Relaxed structures from a DFT study of interstitial Co in GaAlAs2 (P-4m2)

They can include metastable forms and reference structures, such as a clean host or a free molecule. Learned potentials proposed many of the starting structures, and made any amorphous part.

A periodic cell (Al12As24CoGa12, charge +2, atomic moments summing to 2.5 μB), relaxed in r2SCAN:
49
Lattice="-4.0142 -8.0284 -5.6691 4.0142 -8.0284 5.6691 -8.0284 4.0142 5.6691" pbc="T T T"
Al -6.047 -5.97 -2.876
Al -2.016 -10.029 -2.799
Al -2.008 -6.009 -2.819
As -1.983 -12.039 -1.411
As -5.969 -8.003 -1.409
As -1.991 -8.016 -1.416
As -6.041 -4.014 -1.407
As -2.021 -4.005 -1.42
Ga -0.003 -16.028 0.004
Ga -3.948 -12.057 0.034
Ga 0.005 -12.046 0.028
Ga -3.951 -8.009 0.03
Ga -0.018 -8.041 0.026
Ga -8.124 -7.916 0.036
Ga -8.029 -3.99 0.02
Ga -4.021 -4.013 -0.014
Ga -0.027 -4.005 -0.005
As 0 -14.052 1.443
As -4.028 -10.03 1.424
As -0.015 -10.038 1.436
As -4.046 -6 1.426
As -0.025 -6.005 1.41
As -8.031 -1.999 1.445
As -4.038 -2.001 1.398
As 0.04 -1.998 1.403
As -8.027 -5.979 1.474
Al -1.991 -2.004 2.697
Al -2.012 -10.031 2.846
Al -2.042 -6.056 2.79
Al -6.023 -1.997 2.836
Al -5.977 -10.023 2.915
Al 1.978 -10.028 2.852
Al -6.017 -6.031 2.871
Al 1.916 -6.018 2.872
As -6.049 0.009 4.244
As -6.018 -12.04 4.281
As -6.012 -8.014 4.292
As -2.018 -8.016 4.255
As 2.011 -8.027 4.254
As -6.052 -3.998 4.254
As -1.942 -4.03 4.258
Co -2.811 -2.004 5.148
Ga -4.002 -8.034 5.689
Ga -0.001 -8.016 5.654
Ga -4.106 -4.102 5.705
As -4.018 -6.044 7.138
As -0.023 -6.036 7.095
As -4.015 -1.994 7.207
Al -2.003 -5.992 8.528

A periodic cell (Al12As24CoGa12, charge -3), relaxed in r2SCAN with forces of up to 0.12 eV/Å left:
49
Lattice="-4.0142 -8.0284 -5.6691 4.0142 -8.0284 5.6691 -8.0284 4.0142 5.6691" pbc="T T T"
Al -2.101 -10.009 -2.856
Al -6.086 -6.013 -2.911
Al -2.052 -6.024 -2.861
As -6.042 -8.022 -1.602
As -2.044 -12.042 -1.459
As -2.042 -4.014 -1.459
As -2.03 -8.017 -1.418
As -6.072 -4.045 -1.432
Ga -4.078 -8.005 -0.101
Ga -0.014 -8.019 0.007
Ga -4.061 -4.053 -0.032
Ga -8.118 -3.979 -0.026
Ga -7.03 -8.029 0.713
As -0.049 -14.038 1.384
As -0.03 -10.032 1.417
As -0.058 -6.004 1.404
As -8.185 -5.916 1.4
As -8.06 -2.02 1.424
As -4.111 -2.037 1.382
As -0.08 -2.04 1.377
As -3.994 -10.111 1.461
As -4.023 -5.914 1.488
Co -5.097 -8.023 1.939
Al -6.125 -10 2.738
Al -6.151 -6.051 2.747
Al -2.029 -10.058 2.846
Al 1.982 -10.028 2.814
Al -2.038 -5.983 2.836
Al 1.938 -6.046 2.82
Al -2.089 -2.011 2.752
Al -6.08 -1.974 2.881
As -6.077 -12.001 4.198
As -2.072 -8.023 4.226
As -6.076 -4.058 4.214
As -2.055 -3.975 4.238
As -6.006 -8.025 4.274
As 1.942 -8.037 4.253
As -5.916 -0.013 4.295
Ga -8.028 -8.019 5.633
Ga -4.09 -4.049 5.646
Ga -0.05 -3.981 5.642
Ga -7.98 -0.011 5.571
Ga -4.06 -8.022 5.731
Ga -0.073 -8.041 5.673
Ga 3.985 -8.038 5.654
As -0.076 -6.006 7.049
As -4.028 -5.998 7.102
As -4.152 -2.125 7.079
Al -2.045 -6.069 8.555

A periodic cell (Al24As48CoGa24, charge +1, atomic moments summing to 1.9 μB), relaxed in r2SCAN:
97
Lattice="8.0284 0 -11.3381 4.0142 12.0426 -5.6691 8.0284 4.0142 11.3381" pbc="T T T"
Al 10.039 6.032 -14.157
Al 10.04 10.028 -14.157
As 10.03 12.044 -12.762
As 14.045 12.044 -12.759
As 10.05 8.03 -12.749
Ga 8.025 -0.001 -11.334
Ga 8.05 4.009 -11.315
Ga 8.046 8.026 -11.344
Ga 12.059 8.03 -11.327
Ga 12.038 12.043 -11.342
As 8.034 2 -9.906
As 8.025 6.027 -9.915
As 12.039 6.02 -9.916
As 8.02 10.03 -9.92
As 12.045 10.041 -9.913
As 16.051 14.055 -9.915
Al 6.023 2.01 -8.502
Al 10.042 2.008 -8.498
Al 6.022 6.023 -8.5
Al 10.036 6.027 -8.501
Al 6.019 10.035 -8.499
Al 10.033 10.017 -8.516
Al 14.05 10.02 -8.504
As 6.019 4.015 -7.09
As 10.027 4.018 -7.095
As 6.027 8.03 -7.089
As 10.038 8.032 -7.083
As 14.05 8.018 -7.099
As 6.013 12.044 -7.091
As 9.989 12.043 -7.12
As 14.052 12.044 -7.091
Ga 4.014 4.017 -5.671
Ga 8.025 4.013 -5.669
Ga 12.031 4.019 -5.676
Ga 8.029 8.03 -5.666
Ga 12.055 8.021 -5.68
Ga 8.005 12.045 -5.657
Ga 11.966 12.043 -5.726
Ga 16.133 12.046 -5.72
Ga 4.034 0.008 -5.647
Ga 4.041 8.026 -5.647
As 8.02 6.021 -4.25
As 4.015 2.017 -4.24
As 8.027 2.003 -4.248
As 4.009 6.015 -4.241
As 12.042 6.024 -4.248
As 4.01 10.039 -4.243
As 8.031 10.036 -4.245
As 12.059 10.041 -4.24
As 16.043 10.042 -4.239
Co 14.035 12.041 -4.241
As 12.057 14.048 -4.24
As 16.043 14.048 -4.237
Al 2.006 2.008 -2.832
Al 6.024 2.029 -2.84
Al 10.031 2.026 -2.836
Al 6.02 6.02 -2.829
Al 10.028 6.037 -2.847
Al 14.043 6.007 -2.832
Al 6.021 10.038 -2.831
Al 10.031 10.05 -2.824
Al 14.051 9.954 -2.775
Al 10.031 14.04 -2.823
Al 14.049 14.133 -2.775
As 2.004 4.016 -1.424
As 6.024 4.016 -1.41
As 10.036 4.03 -1.433
As 14.046 4.005 -1.415
As 6.022 8.03 -1.424
As 10.035 8.035 -1.423
As 14.054 7.982 -1.377
As 10.019 12.044 -1.412
As 14.05 12.044 -1.447
Ga 4.01 4.016 0
Ga 8.043 4.025 -0.011
Ga 12.028 4.021 -0.011
Ga 8.023 8.026 -0.004
Ga 12.027 8.02 0.013
Ga 8.009 12.046 0.008
Ga 12.023 12.039 -0.008
As 4.019 2.011 1.422
As 8.03 6.019 1.423
As 12.038 6.012 1.431
As 8.025 10.035 1.421
As 12.048 10.036 1.417
As 12.047 14.045 1.417
Al 6.018 6.011 2.826
Al 10.031 6.038 2.838
Al 10.035 10.028 2.822
Al 10.035 14.059 2.822
As 6.019 4.012 4.247
As 10.084 12.044 4.228
As 10.036 4.062 4.293
As 10.031 8.041 4.255
Ga 8.009 4.021 5.685
Ga 8.014 8.022 5.662
As 8.022 6.029 7.101

A periodic cell (Al24As48CoGa24, charge -1), relaxed in r2SCAN:
97
Lattice="8.0284 0 -11.3381 4.0142 12.0426 -5.6691 8.0284 4.0142 11.3381" pbc="T T T"
As 10.112 8.046 -12.756
As 10.03 12.049 -12.774
As 14.035 12.049 -12.773
Co 9.249 6.022 -11.797
Ga 12.086 8.045 -11.334
Ga 8.043 12.034 -11.322
Ga 12.031 12.043 -11.346
As 8.04 2.039 -9.944
As 12.062 6.02 -9.926
As 8.039 10.003 -9.935
As 12.056 10.048 -9.908
As 16.067 14.042 -9.911
As 8.017 6.025 -9.789
Al 6.04 2.021 -8.517
Al 10.037 2.018 -8.52
Al 10.061 6.024 -8.493
Al 6.036 10.02 -8.513
Al 10.038 10.027 -8.514
Al 14.055 10.044 -8.5
As 6.007 4.018 -7.093
As 10.047 4.009 -7.09
As 6.007 8.022 -7.092
As 10.054 8.034 -7.082
As 14.043 8.027 -7.101
As 6.02 12.038 -7.106
As 10.032 12.039 -7.098
As 14.042 12.056 -7.099
Ga 8.024 4.018 -5.689
Ga 12.044 4 -5.672
Ga 8.026 8.024 -5.688
Ga 12.049 8.043 -5.657
Ga 4.035 12.045 -5.653
Ga 8.022 12.043 -5.678
Ga 12.037 12.037 -5.672
Ga 16.05 12.033 -5.687
Ga 4.024 4.019 -5.636
Ga 4.025 8.022 -5.636
As 8.027 2.013 -4.26
As 8.025 6.02 -4.258
As 12.037 6.013 -4.261
As 8.029 10.032 -4.261
As 16.051 10.036 -4.274
As 16.041 14.035 -4.251
As 12.039 14.055 -4.26
As 4 2.001 -4.23
As 3.982 6.021 -4.215
As 4.001 10.038 -4.227
As 12.066 10.043 -4.229
Al 6.022 2.008 -2.839
Al 10.033 2.013 -2.845
Al 6.014 6.024 -2.845
Al 10.033 6.02 -2.845
Al 14.031 6.012 -2.838
Al 6.023 10.034 -2.839
Al 10.037 10.036 -2.847
Al 14.089 10.04 -2.804
Al 18.012 10.038 -2.807
Al 10.043 14.045 -2.831
Al 18.035 14.032 -2.825
Al 14.033 14.056 -2.836
As 2.094 4.001 -1.427
As 6.063 4.018 -1.434
As 10.059 4.017 -1.425
As 14.069 4.01 -1.416
As 6.052 8.029 -1.427
As 10.032 8.028 -1.433
As 14.022 8.007 -1.433
As 10.018 12.037 -1.422
As 14.017 12.065 -1.425
Ga 4.068 4.001 -0.003
Ga 8.053 4.019 -0.009
Ga 12.063 4.008 0.004
Ga 8.041 8.027 -0.003
Ga 12.032 8.012 -0.015
Ga 16.033 8.061 -0.026
Ga 8.01 12.045 -0.01
Ga 12.024 12.048 -0.01
Ga 16.024 12.01 -0.014
As 4.03 1.998 1.428
As 8.046 6.021 1.425
As 12.047 6.018 1.424
As 8.029 10.039 1.418
As 12.018 10.03 1.401
As 12.043 14.048 1.426
Al 6.031 6.016 2.834
Al 10.048 6.025 2.846
Al 10.032 10.035 2.84
Al 14.009 10.033 2.824
Al 10.045 14.043 2.848
As 6.033 4.01 4.252
As 10.048 4.017 4.254
As 10.049 8.031 4.259
As 10.05 12.038 4.259
Ga 8.039 4.016 5.675
Ga 8.02 8.04 5.651
As 8.01 6.034 7.084
Al 10.005 6.037 8.509

A periodic cell (Al24As48CoGa24, atomic moments summing to 1.1 μB), relaxed in r2SCAN:
97
Lattice="8.0284 0 -11.3381 4.0142 12.0426 -5.6691 8.0284 4.0142 11.3381" pbc="T T T"
Ga 12.049 12.045 -16.988
As 10.109 8.007 -12.764
As 14.074 12.046 -12.76
As 10.102 12.083 -12.786
Co 9.231 10.03 -11.794
Ga 8.043 4.012 -11.337
Ga 12.098 8.007 -11.335
Ga 12.083 12.043 -11.329
As 8.025 2.012 -9.906
As 8.039 6.019 -9.921
As 12.059 6.008 -9.911
As 12.051 10.025 -9.915
As 16.057 14.054 -9.914
As 8.012 10.041 -9.783
Al 10.04 2.013 -8.502
Al 6.029 6.032 -8.509
Al 10.048 6.032 -8.509
Al 10.063 10.042 -8.462
Al 14.062 10.035 -8.498
As 6.021 4.025 -7.093
As 10.037 4.022 -7.096
As 6.017 8.031 -7.087
As 10.054 8.022 -7.078
As 14.056 8.026 -7.088
As 14.052 12.046 -7.095
As 6.016 12.05 -7.084
As 10.061 12.055 -7.069
Ga 4.02 4.02 -5.664
Ga 8.031 4.013 -5.677
Ga 12.038 4.019 -5.667
Ga 4.021 8.028 -5.652
Ga 8.032 8.033 -5.676
Ga 12.052 8.018 -5.659
Ga 8.032 12.04 -5.674
Ga 16.057 12.049 -5.682
Ga 12.063 12.056 -5.649
As 8.029 6.022 -4.257
As 8.032 10.035 -4.252
As 12.044 10.031 -4.252
As 16.042 10.044 -4.257
As 16.063 14.053 -4.264
As 4.033 2.006 -4.249
As 8.036 2.011 -4.248
As 4.012 6.022 -4.235
As 12.052 6.016 -4.236
As 4.026 10.036 -4.238
As 12.063 14.06 -4.228
Al 18.04 10.034 -2.852
Al 18.067 14.056 -2.854
Al 2.02 2.006 -2.837
Al 6.036 2.005 -2.829
Al 10.039 2.013 -2.834
Al 6.03 6.021 -2.833
Al 10.035 6.024 -2.841
Al 14.06 6.017 -2.825
Al 6.033 10.036 -2.83
Al 10.038 10.034 -2.841
Al 14.04 10.024 -2.837
Al 14.079 14.058 -2.818
As 2.015 4.02 -1.428
As 6.034 4.014 -1.419
As 10.033 4.021 -1.428
As 14.061 4.013 -1.415
As 6.062 8.029 -1.422
As 10.052 8.03 -1.427
As 14.061 8.025 -1.416
As 10.028 12.042 -1.43
As 14.011 12.03 -1.434
Ga 4.022 4.008 -0.005
Ga 8.037 4.014 0.008
Ga 12.042 4.011 -0.017
Ga 8.058 8.034 0.003
Ga 12.052 8.029 -0.002
Ga 8.039 12.046 0.006
Ga 12.021 12.034 -0.004
Ga 15.985 12.013 -0.007
As 4.017 2.004 1.418
As 8.031 6.028 1.42
As 12.027 6.015 1.41
As 8.041 10.039 1.428
As 12.047 10.034 1.422
As 12.023 14.05 1.407
Al 6.026 2.01 2.831
Al 6.032 6.019 2.84
Al 10.029 6.032 2.835
Al 14.024 6.049 2.811
Al 10.045 10.039 2.842
Al 10.033 14.051 2.839
Al 13.989 14.055 2.851
As 6.013 4.014 4.248
As 10.015 4.033 4.245
As 10.04 8.033 4.255
As 10.047 12.044 4.253
Ga 8.014 4.023 5.665
Ga 12.007 4.038 5.671
Ga 8.031 8.026 5.674
As 8.036 6.021 7.096

A periodic cell (Al24As48CoGa24, charge -2, atomic moments summing to 0.8 μB), relaxed in r2SCAN:
97
Lattice="8.0284 0 -11.3381 4.0142 12.0426 -5.6691 8.0284 4.0142 11.3381" pbc="T T T"
Al 10.059 6.05 -14.15
As 10.03 12.047 -12.77
As 10.06 8.042 -12.726
As 14.06 12.036 -12.748
Ga 8.039 4.019 -11.28
Ga 8.037 8.038 -11.314
Ga 12.064 8.04 -11.313
Ga 12.035 12.035 -11.34
As 8.052 1.985 -9.894
As 8.056 6.034 -9.887
As 12.012 6.017 -9.917
As 12.013 10.049 -9.905
As 8.037 10.051 -9.904
As 16.068 14.036 -9.912
Al 6.028 2.013 -8.51
Al 10.051 2.004 -8.489
Al 6.029 6.032 -8.51
Al 6.022 10.035 -8.505
Al 14.041 10.041 -8.542
Al 10.032 6.146 -8.433
Al 10.018 9.933 -8.44
As 14.06 8.028 -7.213
As 6.047 4.02 -7.093
As 10.036 4.037 -7.127
As 6.021 8.03 -7.087
As 6.05 12.024 -7.06
As 10.03 12.027 -7.119
As 14.028 12.04 -7.106
As 10.241 8.042 -6.951
Ga 8.126 8.03 -5.776
Ga 4.052 4.016 -5.658
Ga 8.059 4.025 -5.673
Ga 12.014 3.991 -5.68
Ga 4.018 8.024 -5.67
Ga 4.025 12.029 -5.662
Ga 16.044 12.049 -5.708
Ga 12.013 12.061 -5.678
Ga 8.057 12.02 -5.65
Ga 13.131 8.026 -4.914
As 8.037 2.01 -4.257
As 8.021 6.046 -4.278
As 8.016 9.999 -4.261
As 16.059 14.046 -4.259
As 4.037 2.007 -4.243
As 11.984 5.93 -4.238
As 4.033 6.022 -4.235
As 4.015 10.024 -4.232
As 11.983 10.122 -4.234
As 16.113 10.149 -4.201
As 12.052 14.057 -4.239
Co 15.126 8.027 -3.656
Al 10.011 5.999 -2.853
Al 14.016 6.015 -2.874
Al 14.013 10.044 -2.866
Al 2.034 1.973 -2.817
Al 6.037 2.003 -2.832
Al 10.042 2.008 -2.839
Al 6.045 6.023 -2.84
Al 6.032 10.031 -2.834
Al 10.011 10.053 -2.847
Al 14.066 14.028 -2.829
Al 18.057 14.039 -2.832
As 10.041 8.025 -1.453
As 1.996 4.008 -1.425
As 6.03 4.016 -1.419
As 10.038 4.008 -1.417
As 14.076 4.027 -1.411
As 6.036 8.027 -1.415
As 14.106 8.028 -1.371
As 10.04 12.048 -1.416
As 14.079 12.03 -1.407
Ga 4.005 4.017 -0.005
Ga 8.044 4.008 0.008
Ga 12.065 4.012 -0.006
Ga 8.053 8.026 -0.003
Ga 12.048 8.027 -0.036
Ga 8.049 12.038 0.009
Ga 12.068 12.048 -0.005
Ga 16.052 16.054 0
As 4.02 2.003 1.419
As 8.043 6.016 1.414
As 12.054 6.026 1.406
As 8.045 10.034 1.418
As 12.053 10.032 1.405
As 12.047 14.057 1.411
Al 6.025 2.008 2.833
Al 6.008 6.019 2.79
Al 10.054 6.027 2.828
Al 10.057 10.036 2.829
Al 10.053 14.069 2.837
As 5.999 4.023 4.23
As 10.042 4.013 4.226
As 10.096 8.032 4.246
As 10.043 12.048 4.233
Ga 8.015 4.006 5.628
Ga 8.039 8.031 5.557
As 8.089 5.912 7.128

A periodic cell (Al12As24CoGa12, charge +1, atomic moments summing to 1.8 μB), relaxed in r2SCAN:
49
Lattice="-4.0142 -8.0284 -5.6691 4.0142 -8.0284 5.6691 -8.0284 4.0142 5.6691" pbc="T T T"
Al -6.045 -6.003 -2.873
Al -2.055 -6 -2.861
As -2.022 -12.015 -1.46
As -6.055 -8.013 -1.465
As -2.041 -8.007 -1.465
As -6.051 -3.99 -1.471
As -2.031 -3.995 -1.462
Ga -4.044 -8.004 -0.052
Ga -4.043 -3.993 -0.058
Ga -3.998 -12.007 -0.018
Ga -0.025 -12.027 -0.035
Ga -0.043 -8.002 -0.043
Ga -8.037 -4.001 -0.031
As -0.03 -14.027 1.378
As -4.059 -9.997 1.376
As -0.037 -10.011 1.366
As -8.046 -5.996 1.389
As -4.045 -5.997 1.365
As -0.011 -5.997 1.375
As -8.056 -2.024 1.426
As -4.051 -2.003 1.376
As -0.015 -1.992 1.387
Al -2.055 -10.046 2.746
Al -2.025 -5.999 2.737
Al -2.044 -1.956 2.748
Al -6.038 -10.024 2.813
Al 1.917 -10.014 2.821
Al -10.053 -5.997 2.8
Al -6.038 -5.996 2.792
Al 1.967 -5.998 2.821
Al -6.036 -1.971 2.809
As -6.031 -12.012 4.231
As -1.983 -8.064 4.201
As -6.053 -8.007 4.201
As 2.004 -8.008 4.216
As -6.065 -3.986 4.2
As -1.993 -3.936 4.211
As -6.035 0.014 4.23
Co -2.924 -6.003 5.09
Ga -4.076 -8.136 5.633
Ga 0.017 -8.027 5.649
Ga -4.091 -3.862 5.638
Ga -8.051 0.031 5.632
Ga -4.029 0.034 5.643
As -0.032 -6.004 7.048
As -4.039 -5.995 7.148
As -4.043 -1.946 7.099
Al -1.996 -5.999 8.523
Ga -4.024 -3.999 11.315

A periodic cell (Al12As24CoGa12, charge -1), relaxed in r2SCAN with forces of up to 0.15 eV/Å left:
49
Lattice="-4.0142 -8.0284 -5.6691 4.0142 -8.0284 5.6691 -8.0284 4.0142 5.6691" pbc="T T T"
Al -2.045 -10.047 -2.849
Al -6.054 -6.029 -2.814
Al -2.026 -6.024 -2.816
As -2.027 -12.031 -1.41
As -6.089 -8.022 -1.379
As -2.044 -8.048 -1.429
As -6.034 -4.012 -1.418
As -1.982 -4.023 -1.399
Ga -4.022 -12.026 0.004
Ga -0.032 -12.043 0.024
Ga -0.045 -8.068 0.013
Ga -4.047 -8.025 0.01
Ga -8.047 -4.015 0.004
Ga -4.005 -4.019 -0.005
As -0.026 -14.049 1.439
As -0.007 -10.053 1.446
As -4.032 -10.026 1.439
As -0.062 -6.091 1.417
As -8.047 -5.991 1.438
As -4.038 -6.016 1.434
As -8.059 -2.025 1.423
As -4.038 -2.016 1.419
As -0.049 -1.97 1.428
Al -2.02 -10.029 2.847
Al -6.048 -5.986 2.847
Al -2.018 -6.003 2.839
Al 1.973 -5.975 2.799
Al -6.047 -1.999 2.832
Al -6.041 -9.998 2.851
Al 2.004 -10.039 2.862
Al -2.044 -1.979 2.851
As -6.039 0.028 4.133
As 1.977 -7.997 4.224
As -2.013 -4.004 4.237
As -6.046 -12.014 4.256
As -6.05 -8 4.259
As -2.034 -8.019 4.253
As -6.044 -3.985 4.272
Ga -4.036 -8.045 5.687
Ga -0.014 -8.03 5.671
Ga 3.969 -8.01 5.666
Ga -4.014 -4.039 5.68
Ga -7.985 0.027 5.708
Ga -4.09 0.013 5.726
Co -6.033 -1.35 6.089
As -4.031 -6.041 7.096
As -0.022 -6.007 7.089
As -4.005 -2.084 7.121
Al -2.026 -5.975 8.507

A periodic cell (Al12As24CoGa12, charge -1), relaxed in r2SCAN with forces of up to 0.10 eV/Å left:
49
Lattice="-4.0142 -8.0284 -5.6691 4.0142 -8.0284 5.6691 -8.0284 4.0142 5.6691" pbc="T T T"
Al -2.006 -10.021 -2.804
Al -6.043 -6.004 -2.84
Al -2.007 -5.985 -2.814
As -2.026 -12.045 -1.437
As -6.006 -8.005 -1.417
As -2.006 -8.011 -1.416
As -6.13 -4.049 -1.443
As -1.883 -4.024 -1.418
Ga -0.01 -16.009 0.021
Ga -4.011 -12.025 0.02
Ga -8.009 -8.006 0.01
Ga -4.004 -8.012 0.02
Ga -0.001 -7.991 0.019
Ga -4.008 -3.944 -0.031
Ga -8.046 -3.982 0.052
Ga 0.042 -3.974 0.083
As -0.003 -13.983 1.439
As 0.001 -10.051 1.361
As -3.963 -10.02 1.436
As -8.031 -6.008 1.449
As -4.008 -5.969 1.396
As -8.028 -1.979 1.44
As 0.009 -6.011 1.461
As -4.023 -1.978 1.451
As -0.001 -1.959 1.462
Al -5.979 -10.034 2.828
Al -6 -6.001 2.831
Al -2.024 -6.002 2.845
Al -1.942 -10.046 2.884
Al 1.945 -10.035 2.889
Al -6.022 -1.981 2.858
Al -2.021 -1.985 2.862
Co 0.009 -11.491 3.325
As -5.997 -8.022 4.223
As -2.028 -8.006 4.248
As -6.029 -12.027 4.264
As 2.004 -8.01 4.267
As -6.022 -3.998 4.256
As -2.004 -3.998 4.257
As -6.014 0.022 4.276
Ga -8.023 -8.009 5.618
Ga -4.015 -7.994 5.688
Ga -0.02 -8.018 5.669
Ga -4.012 -4.014 5.687
As -4.057 -5.999 7.124
As -0.024 -6.017 7.09
As -3.995 -1.995 7.099
Al -2.027 -6.004 8.518
Al -6.004 -2.011 8.52

A periodic cell (Al12As24CoGa12, atomic moments summing to 1.1 μB), relaxed in r2SCAN:
49
Lattice="-4.0142 -8.0284 -5.6691 4.0142 -8.0284 5.6691 -8.0284 4.0142 5.6691" pbc="T T T"
Al -5.953 -6.035 -2.847
As -1.949 -12.065 -1.412
As -2.023 -8.118 -1.405
As -5.99 -8.033 -1.427
As -5.964 -4.032 -1.441
As -1.977 -4.027 -1.426
Ga -3.956 -12.049 0.004
Ga -7.997 -8.013 -0.002
Ga -4.019 -8.019 0.039
Ga -11.993 -4.026 0.016
Ga -7.984 -4.021 -0.049
Ga -3.976 -4.007 0.006
As -7.976 -2.005 1.33
As 0.077 -14.059 1.425
As -3.969 -10.045 1.428
As 0.05 -10.025 1.426
As -7.99 -6.001 1.426
As -3.963 -6.017 1.423
As -3.989 -2.013 1.438
As 0.031 -2.026 1.419
As 0.044 -5.997 1.458
Al -5.972 -10.056 2.844
Al -1.957 -10.044 2.834
Al -10.009 -6.062 2.826
Al -5.97 -6.046 2.825
Al -6.011 -2.017 2.849
Al -1.97 -2.016 2.84
Al -1.965 -6.023 2.852
Al -9.951 -2.028 2.85
Co -7.983 -3.456 3.292
As -5.992 -12.069 4.233
As -5.981 -8.048 4.24
As -1.962 -8.035 4.246
As -5.988 -0.012 4.249
As 2.053 -8.047 4.265
As -5.916 -4.089 4.268
As -1.952 -4.017 4.257
Ga -3.976 -7.959 5.649
Ga -7.974 -8.026 5.686
Ga 0.04 -8.04 5.684
Ga -7.989 -3.963 5.72
Ga -3.919 -3.978 5.725
Ga -8.001 -0.006 5.663
As -3.969 -6.008 7.112
As 0.054 -6.029 7.093
As -3.974 -1.978 7.115
Al -5.984 -6.029 8.52
Al -1.951 -6.043 8.507
Al -5.978 -2.026 8.534

A periodic cell (Al12As24CoGa12, atomic moments summing to 1.1 μB), relaxed in r2SCAN with forces of up to 0.17 eV/Å left:
49
Lattice="-4.0142 -8.0284 -5.6691 4.0142 -8.0284 5.6691 -8.0284 4.0142 5.6691" pbc="T T T"
Al -2.026 -10.02 -2.793
Al -6.089 -5.974 -2.78
Al -2.04 -6.012 -2.8
As -2.028 -12.025 -1.397
As -6.051 -7.998 -1.388
As -2.031 -8.017 -1.385
As -2.027 -4.007 -1.385
As -5.963 -3.924 -1.351
Ga -0.026 -12.034 0.036
Ga -4.041 -8.033 0.037
Ga -0.018 -8.014 0.032
Ga -0.016 -4.006 0.03
Ga -8.065 -4.053 0.062
Ga -3.977 -4.039 0.104
Ga -0.083 0.005 0.099
As -0.009 -10.019 1.44
As -0.049 -14.023 1.477
As -4.039 -10.061 1.472
As -8.05 -6.031 1.474
As -4.035 -6.045 1.487
As -0.021 -6.008 1.455
As -8.064 -2.018 1.454
As -4.039 -2.012 1.485
As -0.029 -2.014 1.473
Al -6.064 -10.005 2.867
Al -2.004 -10.01 2.858
Al 1.989 -10.028 2.871
Al -6.049 -6.007 2.889
Al -2.018 -5.997 2.879
Al 1.984 -6.005 2.871
Al -6.063 -1.991 2.875
Al -2.031 -1.977 2.886
Co -3.986 -12.461 3.257
As -6.118 -11.968 4.298
As -6.041 -8.011 4.293
As -2.051 -8.003 4.274
As 1.976 -8.019 4.277
As -6.045 -3.993 4.28
As -2.047 -3.987 4.273
As -6.043 0.025 4.27
Ga -0.041 -8.106 5.672
Ga -4.04 -8.021 5.728
Ga -4.044 -4.007 5.713
Ga -0.031 -4.014 5.665
Ga -4.045 0.008 5.699
As -0.035 -6.032 7.043
As -4.021 -6.007 7.139
As -4.048 -1.996 7.118
Al -1.995 -5.983 8.552

A periodic cell (Al12As24CoGa12, charge +1, atomic moments summing to 1.9 μB), relaxed in r2SCAN:
49
Lattice="-4.0142 -8.0284 -5.6691 4.0142 -8.0284 5.6691 -8.0284 4.0142 5.6691" pbc="T T T"
Al -1.997 -10.034 -2.809
Al -6.039 -6.011 -2.827
Al -2.036 -6.016 -2.816
As -2.01 -12.042 -1.416
As -6.02 -8.044 -1.422
As -2 -8.025 -1.416
As -6.01 -4.006 -1.41
As -2.001 -4.006 -1.413
Ga -4.012 -12.017 0.006
Ga -0.008 -12.043 0.014
Ga -4 -8.052 0.016
Ga -0.013 -8.009 0.039
Ga -8.037 -4.002 -0.025
Ga -4.006 -4.03 0.017
Ga 0.002 -4.035 0.013
Ga -8.023 -7.949 0.069
As -0.019 -14.045 1.435
As -3.994 -10.038 1.44
As 0.011 -10.034 1.425
As -4.019 -6.032 1.415
As -8.084 -2.004 1.398
As 0.055 -2.002 1.389
As -8.009 -5.969 1.459
As -0.016 -6.011 1.451
As -4.014 -2.006 1.453
Al -6.001 -10.025 2.838
Al -1.984 -10.025 2.847
Al -2.033 -6.02 2.843
Al -6.096 -2.006 2.784
Al -1.926 -2.007 2.781
Al 1.991 -10.022 2.862
Al -5.988 -6.007 2.853
Al 1.987 -6.018 2.852
As -6.031 -12.04 4.23
As -6.039 -8.018 4.247
As -2.025 -3.994 4.249
Co -4.007 -1.979 4.248
As -6.011 -0.016 4.246
As -2.003 -8.02 4.261
As 2.003 -8.018 4.265
As -6.025 -3.983 4.263
Ga -4.023 -8.022 5.647
Ga -8.024 -12.017 5.666
Ga 0 -8.01 5.69
Ga -4.019 -4.075 5.746
As -4.014 -6.062 7.133
As 0.003 -6.001 7.084
As -4.018 -1.997 7.113
Al -1.977 -6.022 8.507

A periodic cell (Al12As24CoGa12, charge +2, net moment 3 μB), relaxed in HSE06:
49
Lattice="-4.0142 -8.0284 -5.6691 4.0142 -8.0284 5.6691 -8.0284 4.0142 5.6691" pbc="T T T"
Co -4.019 -8.048 -2.914
Al -6.058 -5.989 -2.863
As -2.006 -12.095 -1.448
As -6.02 -8.053 -1.435
As -1.977 -8.058 -1.432
As -5.996 -4.023 -1.441
As -2.009 -4.009 -1.445
Ga -8.001 -4.022 -0.03
Ga -4.004 -4.035 -0.014
Ga -3.98 -8.057 0.07
As 0.017 -14.042 1.379
As -3.992 -10.082 1.412
As 0.01 -10.063 1.414
As -7.978 -6.02 1.394
As -3.991 -6.028 1.406
As 0.011 -6.046 1.416
As 0.03 -2.058 1.375
As -7.997 -2.029 1.39
As -4.003 -2.021 1.381
Al -5.999 -10.052 2.806
Al -1.997 -10.05 2.825
Al -9.968 -6.099 2.803
Al -5.986 -6.056 2.819
Al -1.998 -6.053 2.824
Al -2.042 -2.08 2.816
Al -9.97 -1.98 2.809
Al -5.998 -2.031 2.802
As -5.973 -12.058 4.201
As -5.971 -8.063 4.22
As -1.99 -8.052 4.219
As 2.002 -8.051 4.202
As -1.983 -4.054 4.229
As -5.987 -4.037 4.196
As -5.986 -0.007 4.192
Ga 0.008 -8.05 5.636
Ga -7.998 -7.947 5.554
Ga -3.992 -4.05 5.636
Ga -8.005 -0.129 5.562
Ga -3.977 -8.045 5.654
Ga -7.91 -4.039 5.686
Ga 0.011 -4.039 5.653
Ga -4.076 -0.02 5.715
As 0.006 -6.051 7.048
As -3.989 -6.041 7.057
As -3.976 -2.05 7.055
Al -5.981 -6.035 8.46
Al -1.991 -6.027 8.46
Al -5.979 -2.039 8.459
Ga -3.988 -4.038 11.201
